Computed values

| Compound | System | Method | Remark | Result |
|---|---|---|---|---|
| H-terminated Si(001)-(2×1) except at the reaction site | reaction SiH2CH3* + H* → SiH2* + CH4(g) (elimination from an adsorbed fragment; the group's CH3 leaves with the other site's H) at the two atoms of one dimer (Ge-SiH2CH3 and Ge-H), cell cross-section 2.36 nm² parallel to the surface | RPBE//r2SCAN+rVV10 | not checked against measurements; the path's product lies well above the lowest | backward barrier from the adsorbed products 0.93 eV |
| Si(111) with a full layer of H, one on each top Si atom | etch step (*Si)2SiBr2 + Br(g) → (*Si)SiBr3 + *Si• (Br• breaking the Si-Si back bond; once the site has reacted with 1 HBr), simulation cell with a 1.15 nm² cross-section parallel to the surface | HSE06-D3(BJ)//r2SCAN+rVV10 | this method missed its lab check on barriers; its electronic state is in doubt; semilocal DFT tends to lower or remove radicals' barriers; the path was followed in a higher electronic state; the saddle covers only a later part of the step; the saddle covers only part of the step | transition-state energy relative to the final state, E_TS − E_FS 0.42 eV |
| V_O defect in the interface region of a-SiO2 on a-InGaZnO4 | 2.2 Å into the amorphous InGaZnO4 from interface 2, total charge +2, reaction: H in the O vacancy + H on a nearby anion → the vacancy + H2 | DFT (r2SCAN) | one path at one site in one model; not checked against measurements | back-reaction barrier, E_b,rev 0.09 eV |
| Si dangling bond with mixed back-bonding (two C, one N) near nitrided-SiO2-covered 4H-SiC(11-20) | 0.6 Å into the 4H-SiC from interface 1, total charge 0, reaction: Si• + HCl → Si-Cl + H | RPBE | one path at one site in one model; the products have a lower arrangement; not checked against measurements | back-reaction barrier, E_b,rev 0.44 eV |
| chlorinated rutile TiO2(110), with 2.6 terminal Cl and 2.6 bridging Cl per nm² | etch step *TiCl2 + *O + HF(g) + HF(g) → *TiCl2-F + *O-H + HF(g) (HF splitting its H-F bond over TiCl2 and O, with a second HF as the proton's relay), at a site where one Ti atom starts bonded to O at 1.83, O at 1.84, O at 1.96, O at 2.01, Cl at 2.47, Cl at 2.50 Å, 1.15 nm² cell | rev-vdW-DF2//r2SCAN+rVV10 | not checked against measurements; a barrierless path may exist; a higher saddle may lie on the way; includes the strain of a crowded layer; other bonds change too; sensitive to the slab's thickness; the barrier may be largely the molecule's release from another site; the product isn't quite the equation's; the saddle covers only a later part of the step; the saddle covers only part of the step | backward barrier from the adsorbed product state 1.24 eV |
| α-cristobalite SiO2(101) surface with a single-silanol density of 4.9 nm⁻² | reaction O-Hf(NEtMe)3* + H2Se → O-Hf(NEtMe)2(SeH)* + HNEtMe (co-reactant's ligand exchange; following O-H* + Hf(NEtMe)4 → O-Hf(NEtMe)3* + HNEtMe; the grafted Hf is bonded to one O and one OH of the surface), cell cross-section 1.63 nm² parallel to the surface | rev-vdW-DF2//r2SCAN+rVV10 | r2SCAN+rVV10 missed its lab check on barriers; a lower path may exist; other bonds change too | backward barrier from the adsorbed products 0.66 eV |
| V_O defect in the interface region of a-HfO2 on a-InGaZn4O7 | 2.9 Å into the amorphous InGaZn4O7 from interface 2, total charge +2, reaction: H in the O vacancy + H on a nearby anion → the vacancy + H2 | hybrid DFT (HSE06) | one path at one site in one model; not checked against measurements | back-reaction barrier, E_b,rev 0.09 eV |
| V_O defect in the interface region of a-Al2O3 on a-InGa3Zn2O8 | 2.3 Å into the amorphous InGa3Zn2O8 from interface 2, total charge +2, reaction: H in the O vacancy + H on a nearby anion → the vacancy + H2 | DFT (r2SCAN) | one path at one site in one model; the H2 is bound to the site; the end is hardly a minimum; more than one step, with one saddle converged; not checked against measurements | back-reaction barrier, E_b,rev 0.00 eV |
| H/Ge(100)-(2×1) with H-Ge-Ge-H dimers | etch step (*Ge)GeF3 + HCl(g) → *GeH + GeClF3(g) (HCl breaking the last Ge-Ge back bond; once the site has reacted with 2 HF), computational cell spanning 1.28 nm² in the surface plane | HSE06-D3(BJ)//r2SCAN+rVV10 with a ωB97M-V cluster correction | r2SCAN+rVV10 missed its lab check on barriers; may include the relief of strain in an etched pit; other bonds change too | E_a,rev (from an intermediate) 0.84 eV |
| •Si≡O3 defect near the interface of SiO2 on Si-strained Si0.75Ge0.25(001) | 3.6 Å into the amorphous SiO2 from interface 2, total charge 0, reaction: Si-H + HF → Si-F + H2 | DFT (r2SCAN) | one path at one site in one model; the products have a lower arrangement; not checked against measurements | back-reaction barrier, E_b,rev 2.57 eV; reaction energy -0.96 eV |
| N dangling bond (backed by three Ga) near the interface of Al2O3 on GaN(0001) | 1.1 Å into the GaN from interface 2, the N face, (000-1), of GaN against Al2O3, total charge 0, reaction: N• + H2 → N-H + H | HISS | one path at one site in one model; the released atom ends up bonded, not free; a doubtful saddle; no saddle lies above both ends; not checked against measurements | back-reaction barrier, E_b,rev 0.74 eV |
| V_O defect in the interface region of a-Al2O3 on a-InGaZnO4 | 6.4 Å into the amorphous InGaZnO4 from interface 1, total charge 0, reaction: the O vacancy + H2 → 2 H on its cations | RPBE | one path at one site in one model; an end point may not be fully relaxed; more than one step, with one saddle converged; the path dips below its end; not checked against measurements | back-reaction barrier, E_b,rev 0.55 eV |
| amorphous InGaZnO4 with 6.9 OH per nm² | reaction O-H* + O-Hf(NMe2)3* → (O)2Hf(NMe2)2* + HNMe2 (later ligand exchange; following O-H* + Hf(NMe2)4 → O-Hf(NMe2)3* + HNMe2; the grafted Hf is bonded to one O and one OH of the surface), 1.16 nm² cell | RPBE//r2SCAN+rVV10 | r2SCAN+rVV10 missed its lab check on barriers; a lower path may exist; may be largely strain; one patch of a glass that a learned potential made; other bonds change too | backward barrier from the adsorbed products 0.81 eV; energetic span of the reaction path, desorption included (largest rise from any state to a later one) 0.41 eV |
| regular Si-O bond near the interface of HfO2/SiO2 on Si0.75Ge0.25(001) strained to Si | 0.5 Å into the amorphous SiO2 from interface 1, the upper (001) face of Si0.75Ge0.25 against SiO2, total charge 0, reaction: Si-O + H2O → Si-OH + H-O | RPBE | one path at one site in one model; the end differs between HSE06 and r2SCAN; not checked against measurements | back-reaction barrier, E_b,rev 0.39 eV; reaction energy 2.32 eV |
| V_O defect in the interface region of a-HfO2 on a-In3GaZn2O8 | 0.1 Å into the amorphous HfO2 from interface 1, total charge +2, reaction: H in the O vacancy + H on a nearby anion → the vacancy + H2 | HISS | one path at one site in one model; the products have a lower arrangement; not checked against measurements | back-reaction barrier, E_b,rev 0.31 eV; reaction energy 0.30 eV |
| W(110) bearing 3.5 terrace Cl per nm² | etch step *WOCl2 + *Cl → WOCl3(g) (the W is an adatom, and takes Cl from the terrace), simulation cell with a 1.13 nm² cross-section parallel to the surface | rev-vdW-DF2//r2SCAN+rVV10 | not checked against measurements; a higher saddle may lie on the way; the product is barely a minimum | backward barrier from the adsorbed product state -0.01 eV |
| (10-10) surface of GaN with one OH bonded to each outermost gallium atom and one H to each outermost nitrogen atom | etch step *Ga + *NH2 + HF(g) → *Ga-F + NH3(g) (HF turning NH2 into NH3; once the site has reacted with 1 HF), computational cell spanning 0.99 nm² in the surface plane | RPBE//r2SCAN+rVV10 | not checked against measurements; a higher saddle may lie on the way; the saddle covers only a later part of the step; the saddle covers only part of the step | backward barrier from the surface-bound products 0.74 eV |
| hydroxylated monoclinic HfO2(-111) bearing 2.3 μ1-OH, 2.3 bridging OH and 2.3 H2O per nm² | etch step *Hf + *OH + HF(g) + NH3(g) → *Hf-F + H2O(g) + NH3(g) (HF turning OH into H2O, with NH3 as the proton's relay), simulation cell with a 1.31 nm² cross-section parallel to the surface | HSE06-D3(BJ)//r2SCAN+rVV10 | not checked against measurements; a higher saddle may lie on the way; the product is barely a minimum; the saddle covers only a later part of the step; the saddle covers only part of the step | backward barrier from the adsorbed product state 0.03 eV |
| dangling bond of O3≡Si• type near the Si(001)/SiO2 interface | 3.1 Å into the amorphous SiO2 from interface 1, total charge 0, reaction: Si• + H2 → Si-H + H | HISS | one path at one site in one model; the products have a lower arrangement; the same calculation in HSE06 missed its lab check | back-reaction barrier, E_b,rev 0.29 eV; reaction energy 0.20 eV |
| normal Zn-O bond near the interface of a-HfO2 on a-InGaZnO4 | 0.4 Å into the amorphous HfO2 from interface 1, total charge 0, reaction: Zn-O + H2 → Zn-H + H-O | r2SCAN+rVV10 | one path at one site in one model; the products have a lower arrangement; not checked against measurements | back-reaction barrier, E_b,rev 0.37 eV |
| dangling bond on a silicon atom with two Si and one O nearest neighbors, in the vicinity of the HfSiO4/Si(001) interface | 0.6 Å into the Si from interface 2, the lower (001) face of Si against HfSiO4, total charge 0, reaction: Si• + H2O → Si-OH + H | RPBE | one path at one site in one model; the bonds that change differ from those named; the released atom ends up bonded, not free; the products have a lower arrangement; not checked against measurements | back-reaction barrier, E_b,rev 0.51 eV |
| Mo(110) bearing 5.4 terrace Cl per nm² | etch step *MoO2 + *Cl → MoO2Cl(g) (the Mo is an adatom, and takes Cl from the terrace), simulation cell with a 1.12 nm² cross-section parallel to the surface | r2SCAN+rVV10 | not checked against measurements; a lower path may exist; the product is barely a minimum | backward barrier from the adsorbed product state 0.02 eV |
| As_2O≡Ga• near Al2O3 on cation-terminated In0.5Ga0.5As(001) | 0.5 Å into the In0.5Ga0.5As from interface 1, the upper cation-terminated (001) face of In0.5Ga0.5As against Al2O3, total charge 0, reaction: Ga-H → bare Ga + H in a nearby bond | RPBE | one path at one site in one model; the bonds that change differ from those named; the products have a lower arrangement; not checked against measurements | back-reaction barrier, E_b,rev 0.37 eV; reaction energy 1.16 eV |
| β-Si3N4(0001) substrate with reactive-site densities of 6.0 NH2/nm² and 6.0 NH/nm² | reaction N-H* + Si2Cl6 → N-Si(SiCl3)Cl2* + HCl (first ligand exchange; SiCl3 = trichlorosilyl), cell cross-section 1.50 nm² parallel to the surface | ωB97M-V//r2SCAN+rVV10 with a CCSD(T) cluster correction | r2SCAN+rVV10 missed its lab check on barriers; other bonds change too | backward barrier from the adsorbed products 1.00 eV; energetic span of the reaction path, desorption included (largest rise from any state to a later one) 0.72 eV |
| a Si dangling bond (backed by one Ge, one O and one Si) near the interface of HfO2/SiO2 on Si0.5Ge0.5(001) strained to Si | 0.4 Å into the Si0.5Ge0.5 from interface 4, the lower (001) face of Si0.5Ge0.5 against SiO2, total charge +1, reaction: Si-H + H on an anion → bare Si + H2 | DFT (r2SCAN) | one path at one site in one model; the same calculation in HSE06 missed its lab check | back-reaction barrier, E_b,rev 0.71 eV |
| hydroxylated alpha-Al2O3 (0001) surface with 15.3 bridging OH groups per square nanometre | reaction O-H* + ZrCl4 → O-ZrCl3* + HCl (first ligand exchange), cell cross-section 1.37 nm² parallel to the surface | HSE06-D3(BJ)//r2SCAN+rVV10 | r2SCAN+rVV10 missed its lab check on barriers; other bonds change too | backward barrier from the adsorbed products 0.91 eV |
| SiO2 on fully strained Si0.5Ge0.5(001) (a_∥ = a_Si) | Si dangling bond (backed by two Si and one Ge, a model of the Pb1 centre) near the interface, 1.0 Å into the Si0.5Ge0.5 from interface 1, total charge +1, reaction: Si-H + H in a bond of the channel → bare Si + H2 | hybrid DFT (HSE06) | one path at one site in one model; this method missed its lab check | back-reaction barrier, E_b,rev 0.70 eV |
| V_O defect in the interface region of a-Al2O3 on a-In3GaZn2O8 | 2.2 Å into the amorphous Al2O3 from interface 1, total charge 0, reaction: the O vacancy + H2 → 2 H on its cations | RPBE | one path at one site in one model; may include a change elsewhere in the stack; not checked against measurements | back-reaction barrier, E_b,rev 0.29 eV |
| zinc-blende ZnS(110), with one H2S for each top Zn, a third of them split into SH and H | etch step *Zn + *SH + HBr(g) → *Zn-Br + H2S(g) (HBr turning SH into H2S), simulation cell with a 1.22 nm² cross-section parallel to the surface | rev-vdW-DF2//r2SCAN+rVV10 | not checked against measurements; a barrierless path may exist; the product is barely a minimum; the reference surface relaxed to a lower form; the saddle covers only part of the step | backward barrier from the adsorbed product state 0.00 eV |
| an O vacancy near the interface of amorphous Al2O3 on amorphous InGaZn4O7 | 2.1 Å into the amorphous Al2O3 from interface 2, total charge +2, reaction: H in the O vacancy + H on a nearby anion → the vacancy + H2 | DFT (r2SCAN) | one path at one site in one model; the products have a lower arrangement; not checked against measurements | back-reaction barrier, E_b,rev 0.26 eV; reaction energy 1.15 eV |
| AlN(0001), with NH2 on three in four of the top Al atoms and NH3 on the rest | etch step *Al + *NH2 + HCl(g) → *Al-Cl + NH3(g) (HCl turning NH2 into NH3), 1.00 nm² cell | RPBE//r2SCAN+rVV10 | not checked against measurements; a higher saddle may lie on the way; a lower path may exist; the polar slab has an unscreened field; the saddle covers only a later part of the step; the saddle covers only part of the step; the saddle may be that of another motion | backward barrier from the surface-bound products 1.33 eV |
| dangling bond of N3≡Ga• type near the Si3N4 interface with both polar faces of GaN | 0.6 Å into the GaN from interface 1, the Ga face, (0001), of GaN against Si3N4, total charge 0, reaction: Ga-H + H′2 → Ga-H′ + HH′ | RPBE | one path at one site in one model; the H2 is bound to the site; the end is hardly a minimum; not checked against measurements | back-reaction barrier, E_b,rev 0.00 eV; reaction energy 0.78 eV |